Computed values

| crystal | symmetry | case | theory | remark | result |
|---|---|---|---|---|---|
| WZrPdSe$_6$ | - | ultrathin sheet | mBEEF | doubtful | workfunction 5.82 eV |
| CuAg$_2$(100) | P4/nmm | 9.9 Å thick film | r²SCAN | - | calculated VBM–CBM gap 0.00 eV |
| ZrTiN | C2/m | (010) surface, 6.3 Å film | GGA-PBEsol | - | workfunction 3.11 eV |
| Ni$_3$Ti$_5$ | Im$\bar{3}$m | - | LDA | - | volume 13.2 Å^3/atom |
| HfPtS2Se2 | P-3m1 | Sb substituting for Se, 1 in 8 | PET-OMat-S (machine-learned potential) | doubtful: it includes the strain energy of another functional's geometry | substitution energy 0.70 eV |
| GaCoMn(100) | I4mm | 4.4 Å thick film | r²SCAN | - | density of states within about 0.2 eV of the Fermi energy 0.392 states/eV per atom; spin polarization near the Fermi level 18.94 %; max. atomic spin moment m$_s$ 4.042 μB |
| CuNiIrBa | R3m | - | r2SCAN+rVV10 | - | density of states within about 0.4 eV of the Fermi energy 0.717 states/eV per atom |
| IrLaAs$_2$ | R$\bar{3}$m | neutral antisite As on the Ir sublattice ($\mathrm{As_{Ir}}$), vs. pure elements, 32 atoms/cell | GGA-PBEsol | - | energy of formation 2.65 eV |